| formula | symmetry | case | theory | remark | result |
|---|---|---|---|---|---|
| F_Se in free-standing monolayer Janus 2H-WSSe | - | - | r2SCAN+rVV10 with spin–orbit coupling | such values missed their lab check | (0/+) CTL above the VBM 0.62 eV; (0/+) CTL below the CBM 0.96 eV; defect level ε(+1/0) with respect to the vacuum level -4.81 eV; (−/0) CTL above the VBM 1.61 eV; (−/0) CTL below the CBM -0.03 eV; defect level ε(0/-1) with respect to the vacuum level -3.82 eV |
| alpha-quartz SiO2 | - | Br on the O site | G₀W₀@r2SCAN + r2SCAN relaxation energies | a charge may not be stable; the host's gap may be too narrow; the carriers probably lie mostly on the host's atoms; not converged with the cell's size; not checked against measurements | (0/+) CTL above the VBM 6.91 eV; (−/0) CTL above the VBM 6.32 eV |
| WO3 | P21/c | interstitial Cu | G₀W₀@r2SCAN + r2SCAN relaxation energies | a lower state may be missing; less sure for a partly filled d or f shell; the host's gap is unsure; a doubtful quasiparticle; not converged with the cell's size; not checked against measurements | (+/2+) CTL above the VBM 2.83 eV |
| rhombohedral AlF3 | - | As on the Al site | HSE06 | the host's gap may be too narrow | (0/2+) CTL above the VBM 3.85 eV; (0/2+) CTL below the CBM 6.68 eV; (3−/2−) CTL above the VBM 9.95 eV; (3−/2−) CTL below the CBM 0.59 eV |
| Rh atom dissolved interstitially in amorphous Al2O3 | - | mean over cells' lowest sites | DD-PBE0 on r2SCAN geometries | not checked against measurements; a learned potential made the glass | (2+/3+) CTL above the VBM 2.17 eV; (+/2+) CTL above the VBM 3.41 eV; (0/+) CTL above the VBM 4.57 eV; (−/0) CTL above the VBM 5.15 eV |
| Si on Sn's site in free-standing monolayer 1T-SnSe2 | - | - | r2SCAN+rVV10 with spin–orbit coupling | such values missed their lab check | (0/2+) CTL above the VBM -0.24 eV; (0/2+) CTL below the CBM 1.32 eV; defect level ε(+2/0) with respect to the vacuum level -6.53 eV |
| ZnO | - | Rh on the Zn site, net spin 2 μB at charge +1 and 3 μB at charge 0 | HSE06 | - | (0/+) CTL above the VBM 1.42 eV; (0/+) CTL below the CBM 1.12 eV |
| Mo on an outer site of N in free-standing monolayer MoSi2N4 | - | - | r2SCAN+rVV10 | such values missed their lab check | (−/0) CTL above the VBM 1.93 eV; (−/0) CTL below the CBM -0.02 eV; defect level ε(0/-1) with respect to the vacuum level -3.54 eV |
| C | Fd-3m | interstitial B, in its lowest form at each charge | r²SCAN | a doubtful state | (0/+) CTL above the VBM 0.63 eV; pressure coefficient of the (+1/0) transition level relative to the valence band maximum 3 meV/GPa; pressure dependence of the (+1/0) level depth below E_C, d(E_C − E_T)/dP 2 meV/GPa |
| sinoite (Si2N2O) | - | O vacancy, net spin 0 μB at charge +2 and 1 μB at charge +1 | r²SCAN | one charge is never the lowest (negative U); this method missed its lab check | (+/2+) CTL above the VBM 0.89 eV; (+/2+) CTL below the CBM 4.74 eV |
| B4C | Cm | interstitial Cl | r2SCAN with HSE06 band edges | a lower state may be missing; the host's gap may be too narrow | (3−/2−) CTL above the VBM 3.13 eV; (3−/2−) CTL below the CBM 0.67 eV |
| beta-Si3N4 | - | Nb on the Si site, in its lowest form at each charge | r²SCAN | not checked against measurements | (0/+) CTL above the VBM 2.05 eV; pressure coefficient of the (+1/0) transition level relative to the valence band maximum 9 meV/GPa; pressure dependence of the (+1/0) level depth below E_C, d(E_C − E_T)/dP 5 meV/GPa |